Relaxed structures from a DFT study of C on Sb's site at the Sb core of the 30° Shockley partial in AlSb (F-43m)

They can include metastable forms and reference structures, such as a clean host or a free molecule. Learned potentials proposed many of the starting structures, and made any amorphous part.

The defect in the dipole's cell (Al288CSb287, charge -1), relaxed in r2SCAN:
576
Lattice="23.3494 -21.4254 1.0394 22.1577 21.4254 -0.9375 0 0 17.4789" pbc="T T T"
Sb 13.615 10.246 -0.399
Al 16.154 11.128 -0.263
Al 31.292 11.155 -0.334
Sb 18.718 6.673 -0.212
Sb 26.306 6.671 -0.18
Al 21.248 7.557 -0.178
Al 28.821 7.563 -0.24
Sb 21.227 10.232 -0.192
Sb 28.79 10.236 -0.244
Al 23.753 11.122 -0.188
Sb 16.186 13.812 -0.235
Al 18.726 14.698 -0.158
Al 26.277 14.692 -0.185
Al 18.777 3.999 -0.142
Al 26.377 3.997 -0.119
Sb 23.759 13.796 -0.149
Sb 18.799 17.376 -0.066
Sb 26.293 17.36 -0.097
Al 23.982 0.43 0.038
Al 21.341 18.282 -0.042
Sb 14.052 -0.519 0.084
Al 14.132 -3.18 0.315
Al 29.267 -3.118 0.254
Sb 31.912 -7.565 0.424
Sb 11.677 -4.168 0.432
Sb 34.466 -3.908 0.417
Al 11.662 -6.802 0.462
Al 34.445 -6.615 0.525
Sb 9.135 -7.617 0.64
Al 6.63 -3.143 0.763
Sb 6.773 -0.463 0.791
Al 37.029 -3.062 0.91
Al 4.321 0.474 0.982
Sb 44.922 -0.462 1.155
Al 42.419 0.447 1.228
Sb 4.644 3.128 1.312
Sb 37.201 -0.4 1.365
Al 7.238 3.934 1.364
Sb 10.44 -0.65 1.543
Sb 7.259 6.634 1.486
Al 37.579 4.089 1.613
Sb 37.616 6.753 1.653
Al 9.792 7.539 1.708
Sb 12.445 3.073 1.828
Sb 35.073 3.262 1.808
Al 32.584 7.63 1.802
Sb 32.565 10.291 1.827
Al 12.345 11.166 1.762
Sb 14.911 6.68 1.871
Sb 30.091 6.684 1.936
Sb 17.431 10.245 1.936
Al 27.531 11.123 1.95
Al 14.962 4 1.96
Al 30.155 4.007 2.002
Sb 22.519 6.668 2.016
Al 17.445 7.566 1.962
Al 25.041 7.557 2.006
Sb 25.013 10.231 1.994
Al 19.964 11.129 1.992
Sb 19.983 13.807 2.03
Sb 27.528 13.795 1.983
Al 22.513 14.7 2.047
Sb 32.741 -0.45 2.12
Sb 20.059 3.109 2.067
Sb 27.648 3.108 2.069
Al 22.584 3.993 2.08
Sb 22.567 17.377 2.14
Al 25.094 18.283 2.113
Sb 25.29 -0.461 2.218
Al 12.784 0.426 2.186
Al 20.191 0.438 2.232
Al 27.803 0.435 2.181
Sb 17.673 -0.453 2.262
Sb 20.411 -18.297 2.392
Al 22.935 -17.395 2.354
Sb 22.997 -14.718 2.44
Al 25.529 -13.834 2.45
Al 22.986 -6.69 2.45
Sb 22.921 -4.016 2.375
Al 17.864 -3.122 2.402
Al 25.444 -3.132 2.381
Al 17.972 -13.8 2.504
Sb 25.549 -11.154 2.483
Sb 17.973 -11.13 2.532
Al 28.085 -10.272 2.531
Al 20.491 -10.248 2.484
Sb 20.465 -7.574 2.466
Sb 28.073 -7.591 2.502
Sb 15.373 -4.037 2.508
Sb 30.563 -4.012 2.482
Al 10.396 -3.199 2.534
Al 33.091 -3.075 2.533
Al 15.414 -6.704 2.551
Al 30.605 -6.691 2.584
Al 35.059 0.722 2.618
Sb 33.166 -11.186 2.695
Al 12.923 -10.247 2.663
Sb 12.898 -7.577 2.682
Sb 35.718 -7.559 2.742
Al 7.88 -6.732 2.836
Sb 7.899 -4.07 2.888
Al 8.218 0.418 2.855
Al 38.268 -6.701 2.98
Sb 38.33 -4.02 3.069
Al 40.894 -3.141 3.167
Sb 3.142 -0.461 3.193
Al 0.638 0.45 3.28
Sb 41.162 -0.47 3.393
Al 38.663 0.408 3.501
Sb 8.535 3.034 3.557
Sb 38.805 3.112 3.749
Sb 11.08 6.606 3.922
Al 36.36 7.631 3.856
Al 11.094 3.897 3.951
Al 33.867 4.185 4.003
Sb 33.825 6.825 3.994
Al 13.61 7.549 4.033
Sb 13.614 10.247 3.974
Al 31.306 11.15 4.033
Al 28.828 7.571 4.126
Sb 28.795 10.243 4.124
Al 16.153 11.136 4.11
Sb 16.177 13.822 4.14
Sb 16.247 3.111 4.184
Sb 31.422 3.111 4.175
Al 18.781 3.995 4.238
Al 26.377 3.996 4.248
Sb 18.72 6.672 4.162
Sb 26.314 6.671 4.188
Al 21.25 7.558 4.196
Sb 21.231 10.235 4.179
Al 23.756 11.127 4.183
Sb 23.771 13.804 4.22
Al 18.719 14.701 4.218
Al 26.294 14.701 4.185
Al 31.515 0.413 4.329
Sb 23.864 3.105 4.275
Sb 18.779 17.379 4.318
Sb 26.355 17.38 4.265
Al 21.318 18.282 4.337
Sb 21.506 -0.455 4.408
Sb 29.012 -0.461 4.412
Al 16.353 0.442 4.423
Al 24.016 0.433 4.392
Sb 24.186 -18.295 4.53
Al 26.728 -17.401 4.541
Sb 13.812 -0.471 4.534
Al 19.152 -17.396 4.594
Sb 26.793 -14.722 4.637
Al 21.735 -13.824 4.633
Sb 24.255 -7.583 4.645
Sb 19.139 -4.015 4.585
Sb 26.725 -4.026 4.59
Al 21.649 -3.126 4.552
Al 29.251 -3.124 4.632
Sb 19.214 -14.716 4.673
Al 29.34 -13.855 4.696
Sb 29.368 -11.164 4.725
Sb 21.748 -11.145 4.667
Al 24.275 -10.26 4.664
Al 16.715 -10.25 4.731
Sb 16.689 -7.583 4.722
Al 19.2 -6.688 4.652
Al 26.786 -6.703 4.672
Al 14.078 -3.135 4.668
Sb 14.201 -11.135 4.817
Sb 31.918 -7.56 4.793
Sb 11.553 -3.943 4.846
Sb 34.487 -3.906 4.782
Al 31.903 -10.257 4.853
Al 11.608 -6.648 4.856
Al 34.454 -6.613 4.892
Sb 9.126 -7.608 5.006
Al 6.726 -3.149 5.123
Sb 7.044 -0.472 5.169
Al 35.12 0.722 5.235
Al 37.073 -3.095 5.259
Al 4.502 0.439 5.343
Sb 44.851 -0.461 5.544
Al 42.348 0.449 5.629
Sb 37.44 -0.467 5.714
Sb 4.66 3.114 5.672
Al 7.221 3.977 5.731
Sb 7.261 6.665 5.848
Al 37.606 4.098 5.955
Sb 37.621 6.764 6.026
Sb 35.117 3.242 6.132
Al 9.803 7.538 6.07
Al 12.346 11.173 6.134
Sb 12.403 3.047 6.236
Sb 14.898 6.663 6.248
Al 32.575 7.637 6.205
Sb 32.561 10.295 6.212
Al 14.944 3.977 6.342
Al 30.141 4.01 6.341
Sb 30.083 6.686 6.307
Al 17.436 7.557 6.332
Sb 17.427 10.238 6.304
Al 27.529 11.113 6.322
Sb 20.071 3.111 6.44
Sb 27.636 3.107 6.44
Sb 22.523 6.668 6.386
Al 25.044 7.554 6.373
Sb 25.01 10.227 6.364
Al 19.962 11.124 6.361
Sb 19.986 13.802 6.396
Sb 27.517 13.782 6.361
Al 22.515 14.698 6.413
Sb 32.96 -0.389 6.471
Al 22.592 3.994 6.452
Sb 22.58 17.375 6.497
Al 25.107 18.286 6.466
Sb 17.722 -0.453 6.581
Sb 25.25 -0.465 6.612
Al 20.228 0.44 6.571
Al 27.754 0.433 6.582
Al 22.924 -17.395 6.725
Sb 20.396 -18.295 6.764
Sb 22.994 -14.717 6.809
Al 25.524 -13.824 6.82
Sb 20.458 -7.571 6.846
Al 22.981 -6.691 6.825
Sb 15.359 -4.028 6.839
Sb 22.913 -4.017 6.756
Sb 30.589 -3.99 6.846
Al 17.86 -3.123 6.756
Al 25.436 -3.135 6.757
Al 12.661 0.426 6.813
Al 17.978 -13.797 6.875
Sb 17.972 -11.126 6.912
Sb 25.551 -11.145 6.851
Al 28.089 -10.266 6.899
Al 20.491 -10.245 6.859
Sb 28.084 -7.582 6.869
Al 15.413 -6.7 6.904
Al 33.122 -3.041 6.89
Al 12.925 -10.263 7.004
Sb 12.904 -7.6 6.991
Al 30.619 -6.675 6.952
Sb 33.171 -11.187 7.061
Sb 35.715 -7.553 7.116
Al 7.869 -6.759 7.219
Al 10.376 -3.272 7.188
Sb 7.866 -4.102 7.306
Al 38.263 -6.694 7.363
Sb 38.314 -4.011 7.469
Sb 3.16 -0.455 7.505
Al 8.011 0.478 7.524
Al 40.877 -3.129 7.554
Al 0.658 0.453 7.603
Sb 10.373 -0.661 7.804
Sb 41.083 -0.452 7.819
Al 38.571 0.479 7.961
Sb 8.472 3.103 7.954
Sb 38.793 3.157 8.131
Al 36.354 7.647 8.23
Al 33.866 4.067 8.347
Sb 11.068 6.616 8.299
Sb 13.613 10.247 8.344
Al 11.063 3.912 8.352
Sb 33.849 6.741 8.355
Al 13.604 7.551 8.406
Al 31.29 11.149 8.409
Sb 31.389 3.139 8.534
Sb 18.725 6.681 8.532
Al 28.819 7.557 8.502
Sb 28.787 10.228 8.498
Al 16.155 11.131 8.48
Sb 16.188 13.814 8.507
Al 31.602 0.474 8.614
Sb 16.265 3.11 8.558
Al 18.787 4.008 8.607
Al 26.374 3.994 8.623
Sb 26.303 6.667 8.562
Al 21.254 7.561 8.566
Sb 21.229 10.236 8.55
Al 23.754 11.123 8.555
Sb 23.758 13.799 8.593
Al 18.73 14.701 8.585
Al 26.277 14.69 8.559
Sb 26.309 17.364 8.641
Sb 29.091 -0.45 8.744
Sb 23.858 3.102 8.652
Sb 18.805 17.378 8.677
Al 21.35 18.284 8.704
Sb 21.451 -0.453 8.805
Al 16.555 0.449 8.795
Al 23.971 0.428 8.782
Sb 24.189 -18.295 8.891
Al 26.729 -17.399 8.9
Al 21.626 -3.124 8.926
Sb 14.101 -0.482 8.9
Al 19.157 -17.393 8.974
Sb 19.217 -14.714 9.045
Sb 26.794 -14.721 8.998
Al 21.739 -13.825 9.006
Sb 21.756 -11.146 9.036
Al 24.282 -10.26 9.036
Sb 24.264 -7.583 9.013
Al 19.179 -6.681 9.027
Al 26.795 -6.701 9.041
Sb 19.109 -4.006 8.963
Sb 26.738 -4.022 8.957
Al 14.133 -3.163 9.048
Al 29.266 -3.118 8.993
Al 29.339 -13.85 9.07
Sb 29.366 -11.161 9.097
Al 16.697 -10.239 9.103
Sb 16.661 -7.566 9.1
Sb 14.172 -11.101 9.206
Al 31.905 -10.266 9.223
Sb 31.914 -7.567 9.165
Al 11.683 -6.848 9.245
Sb 34.467 -3.909 9.157
Al 34.446 -6.615 9.266
Sb 11.702 -4.222 9.259
Sb 9.135 -7.625 9.38
Al 6.656 -3.152 9.512
Al 37.03 -3.063 9.649
Sb 6.716 -0.461 9.652
Al 4.271 0.475 9.775
Sb 44.945 -0.461 9.91
Al 42.436 0.444 9.973
Sb 37.202 -0.4 10.101
Sb 4.618 3.134 10.054
Al 7.185 3.999 10.133
Sb 7.244 6.679 10.238
Al 37.581 4.089 10.351
Sb 37.617 6.754 10.39
Sb 35.074 3.263 10.546
Al 9.797 7.528 10.457
Al 32.583 7.636 10.546
Al 12.345 11.164 10.507
Sb 12.427 3.052 10.6
Sb 14.904 6.674 10.615
Sb 32.563 10.298 10.575
Sb 10.44 -0.67 10.716
Al 14.946 3.993 10.706
Al 30.155 4.009 10.743
Sb 30.092 6.687 10.679
Al 17.438 7.562 10.703
Al 25.039 7.555 10.748
Sb 17.429 10.242 10.678
Sb 25.011 10.229 10.736
Al 19.963 11.129 10.734
Al 27.53 11.119 10.691
Sb 27.525 13.789 10.726
Sb 20.054 3.108 10.818
Sb 27.648 3.109 10.81
Al 22.58 3.992 10.826
Sb 22.517 6.667 10.76
Sb 19.986 13.808 10.773
Al 22.517 14.701 10.792
Sb 32.741 -0.45 10.857
Al 27.803 0.435 10.919
Sb 22.582 17.378 10.883
Al 25.114 18.285 10.863
Sb 25.29 -0.462 10.956
Al 20.187 0.439 10.999
Sb 20.416 -18.299 11.133
Al 22.94 -17.398 11.098
Sb 22.919 -4.016 11.114
Al 25.443 -3.134 11.12
Sb 17.668 -0.445 11.069
Al 12.822 0.421 11.059
Sb 23.002 -14.721 11.181
Al 17.973 -13.8 11.243
Al 25.534 -13.836 11.195
Sb 25.552 -11.157 11.224
Al 20.492 -10.247 11.222
Sb 20.464 -7.574 11.203
Sb 28.075 -7.596 11.243
Al 22.986 -6.691 11.188
Sb 30.563 -4.013 11.22
Al 17.848 -3.115 11.152
Sb 17.973 -11.129 11.271
Al 28.088 -10.28 11.278
Al 15.398 -6.682 11.3
Al 30.606 -6.692 11.323
Sb 15.346 -4.011 11.264
Al 33.091 -3.075 11.272
Sb 33.169 -11.194 11.437
Al 12.919 -10.232 11.431
Al 10.421 -3.265 11.401
Al 35.059 0.722 11.353
Sb 12.886 -7.56 11.492
Sb 35.718 -7.561 11.484
Al 7.877 -6.744 11.581
Sb 7.901 -4.089 11.644
Al 38.268 -6.703 11.721
Al 8.179 0.43 11.739
Sb 38.33 -4.021 11.809
Al 40.894 -3.143 11.908
Sb 3.162 -0.462 12.005
Sb 41.162 -0.471 12.131
Al 0.651 0.447 12.052
Al 38.664 0.406 12.237
Sb 8.498 3.061 12.295
Sb 38.807 3.11 12.485
Al 36.363 7.625 12.597
Al 11.068 3.856 12.741
Al 33.868 4.184 12.742
Sb 11.071 6.577 12.673
Sb 33.826 6.824 12.734
Sb 13.609 10.231 12.717
Al 13.596 7.529 12.781
Al 31.309 11.171 12.781
Sb 16.215 3.09 12.934
Sb 31.424 3.11 12.914
Sb 18.708 6.662 12.904
Sb 26.318 6.676 12.929
Al 21.241 7.553 12.938
Al 28.831 7.58 12.869
Sb 21.229 10.231 12.92
Sb 28.801 10.254 12.867
Al 16.146 11.127 12.853
Al 23.756 11.128 12.926
Sb 16.174 13.814 12.881
Al 26.303 14.707 12.932
Sb 23.868 3.107 13.015
Al 18.754 3.984 12.984
Al 26.38 4 12.988
Sb 23.779 13.805 12.963
Al 18.715 14.696 12.959
Sb 26.379 17.383 13.012
Sb 29.014 -0.461 13.149
Al 24.026 0.435 13.134
Al 31.516 0.413 13.067
Sb 18.778 17.374 13.057
Al 21.317 18.278 13.075
Sb 21.521 -0.456 13.155
Al 16.27 0.423 13.225
Sb 24.189 -18.296 13.279
Al 19.155 -17.398 13.333
Al 26.732 -17.404 13.301
Sb 19.138 -4.017 13.325
Sb 26.726 -4.028 13.328
Al 21.648 -3.128 13.291
Sb 19.216 -14.717 13.41
Sb 26.794 -14.725 13.386
Al 21.737 -13.825 13.372
Sb 21.75 -11.146 13.404
Al 24.277 -10.262 13.404
Sb 24.256 -7.584 13.382
Al 19.201 -6.688 13.391
Al 26.787 -6.705 13.412
Al 14.032 -3.09 13.422
Al 29.252 -3.124 13.37
Al 29.342 -13.862 13.472
Sb 29.368 -11.169 13.479
Al 16.716 -10.245 13.468
Sb 16.689 -7.577 13.458
Sb 31.917 -7.562 13.532
Sb 34.485 -3.907 13.52
Sb 13.701 -0.437 13.47
Sb 14.207 -11.143 13.564
Al 31.903 -10.259 13.593
Al 34.452 -6.614 13.631
Al 11.589 -6.556 13.664
Sb 9.132 -7.583 13.76
Sb 11.502 -3.833 13.775
Al 6.757 -3.141 13.889
Al 37.071 -3.096 13.997
Al 35.119 0.721 13.97
Sb 7.159 -0.488 14.055
Al 4.587 0.425 14.153
Sb 44.836 -0.464 14.291
Al 42.338 0.45 14.371
Sb 4.679 3.106 14.425
Sb 37.437 -0.468 14.45
Al 7.255 3.919 14.533
Sb 7.271 6.623 14.617
Al 37.607 4.09 14.692
Sb 37.626 6.754 14.761
Al 9.8 7.538 14.811
Sb 35.117 3.239 14.87
Al 32.577 7.639 14.945
Al 12.344 11.169 14.872
Sb 12.29 2.85 15.022
Sb 14.856 6.585 14.988
Sb 30.085 6.689 15.046
Sb 17.41 10.206 15.043
Sb 32.563 10.297 14.952
Al 14.842 3.87 15.084
Al 30.144 4.012 15.08
Sb 22.529 6.675 15.124
Al 17.398 7.515 15.071
Al 25.051 7.568 15.112
Sb 25.028 10.246 15.104
Al 19.947 11.106 15.1
Al 27.548 11.151 15.062
Sb 19.979 13.788 15.135
Sb 27.561 13.83 15.103
Sb 32.96 -0.39 15.209
Sb 20.071 3.112 15.175
Sb 27.64 3.108 15.179
Al 22.593 3.999 15.189
Al 22.509 14.69 15.151
Sb 22.575 17.368 15.234
Al 25.103 18.278 15.202
Sb 17.733 -0.461 15.316
Al 20.233 0.441 15.309
Al 27.762 0.434 15.321
Sb 25.261 -0.465 15.35
Sb 20.395 -18.295 15.506
Al 22.923 -17.394 15.469
Sb 22.918 -4.019 15.491
Al 17.854 -3.131 15.496
Al 25.439 -3.135 15.494
Sb 22.992 -14.716 15.551
Al 17.979 -13.799 15.61
Al 25.523 -13.825 15.565
Sb 17.976 -11.129 15.645
Sb 25.551 -11.146 15.593
Al 28.088 -10.265 15.646
Al 20.494 -10.247 15.595
Sb 20.464 -7.574 15.581
Sb 28.083 -7.582 15.611
Al 15.417 -6.691 15.643
Al 22.984 -6.693 15.562
Sb 15.353 -4.025 15.57
Sb 30.588 -3.99 15.584
Al 33.122 -3.041 15.628
Al 12.926 -10.264 15.743
Sb 12.912 -7.602 15.731
Al 30.618 -6.675 15.69
Sb 33.168 -11.188 15.8
Al 12.077 0.154 15.849
Sb 35.713 -7.556 15.855
Al 7.918 -6.665 15.969
Al 38.26 -6.696 16.101
Sb 7.965 -3.989 16.079
Al 10.35 -2.688 16.128
Sb 38.31 -4.013 16.207
Sb 3.145 -0.463 16.242
Al 40.873 -3.131 16.29
Al 0.65 0.456 16.34
Al 8.6 0.182 16.351
C 10.376 -0.714 16.635
Sb 41.069 -0.453 16.556
Al 38.561 0.479 16.7
Sb 8.553 2.94 16.708
Sb 38.79 3.155 16.872
Sb 11.072 6.637 17.037
Al 36.358 7.634 16.964
Al 11.049 3.945 17.077
Al 33.867 4.063 17.085
Sb 33.851 6.736 17.091
Al 13.607 7.549 17.139
Sb 16.251 3.102 17.283
Sb 31.39 3.137 17.272
Al 31.604 0.473 17.355
Sb 23.862 3.104 17.387
Sb 21.467 -0.455 17.534
Sb 29.094 -0.451 17.485
Al 16.503 0.445 17.481
Sb 24.193 -18.293 17.633
Al 26.739 -17.406 17.645
Al 19.153 -17.392 17.713
Sb 26.796 -14.726 17.74
Al 21.735 -13.823 17.745
Sb 19.121 -4.014 17.694
Sb 26.738 -4.019 17.696
Al 21.633 -3.126 17.661
Sb 19.214 -14.713 17.784
Al 29.344 -13.862 17.817
Sb 29.367 -11.17 17.839
Sb 21.754 -11.145 17.776
Al 24.28 -10.258 17.775
Al 16.703 -10.246 17.837
Sb 16.672 -7.575 17.829
Sb 24.264 -7.581 17.753
Al 19.188 -6.687 17.764
Al 26.794 -6.697 17.78
Sb 14.182 -11.118 17.931
Al 31.901 -10.263 17.96
